Calculated properties

* α-cristobalite SiO2(101) with 4.9 single silanols per nm², gain peak (mostly the antisymmetric C-H stretch of CH3 bonded to N; the lower in wavenumber of 2 such) in the infrared difference spectrum (after less before, reacting groups only, field normal to the surface, 20 cm-1 line width) of the step Zr-O-H* + Hf(NMe2)4 → Zr-O-Hf(NMe2)3* + HNMe2 (earlier: ZrCl4 binds at O-H and loses Cl as HCl, then H2O replaces the grafted group's Cl with OH, releasing HCl (three times)), 1.6 nm² cell: r2SCAN+rVV10 (remark: such values missed their lab check in r2SCAN+rVV10; the product may have lower forms) harmonic normal-mode frequency 2977 cm⁻¹